Ga2PAs (#156), neutral P vacancy, 36 atoms/cell
functional: r2SCAN
remark: doubtful
total spin magnetic moment of the cell: 0.452 μB
largest on-site spin moment: 0.038 μB

Pb4SnS3Te2 (#107)
functional: PET-OMAD-S (machine-learned potential)
formation energy: -0.4 eV per atom

Al4TeSe2S (P3m1), Br substituting for Se (site 2 of 2), 1 in 8
functional: PBE+D3(BJ)
substitutional energy: 0.7 eV

K2WBr2Cl4 (#139)
functional: r2SCAN
remark: doubtful: it includes the strain energy of another functional's geometry
formation energy referenced to the Fm-3m phases of K2WCl6 and K2WBr6: 3.084 meV per atom

Y3ScIn2N6 (Pmmm), neutral In vacancy, 24-atom cell, from the pure elements
functional: LDA
remark: doubtful: it includes the strain energy of another functional's geometry
E_form: 4.2 eV

Re2AlB2 (#65)
functional: LDA
lattice parameter along the a axis: 3.023 angstrom
unit cell dimension b: 11.50 angstrom
c: 3.002 angstrom

CoCu3 (#47)
functional: PBEsol
total magnetic moment per atom: 0.4 μB/atom

Ta2WTiSi4 (#25), Nb substituting for Ta (next to 6 Si, 2 Ta and 4 W), 1/8 substitution
functional: PBE
substitutional energy: -0.2 eV

B33 ZrNi (Cmcm), (001) surface, 10.1 Å film
functional: PBEsol
theoretical electronic band gap: 0.0 eV
expt.: bulk ZrNi (CrB type, Cmcm): band gap = 0 eV (a metal, no gap)

ZnGePAs (R3m), Al substituting for Zn, 14.3% Al
functional: PBE
lattice parameter along the a axis: 4.013 angstrom
c: 19.27 angstrom
mean dopant–neighbour distance over the 4 closest atoms: 2.428 angstrom
ΔV/V (per-atom volumes): 0.581 %

Al2GaNb3N8 (#6)
functional: SevenNet-l3i5 (machine-learned potential)
mean atomic volume: 14 Å³ per atom

NaLaO2 (I41/amd), (110) surface, 8.5 Å film
functional: PBE+D3
conduction band minimum below the vacuum level: 1.7 eV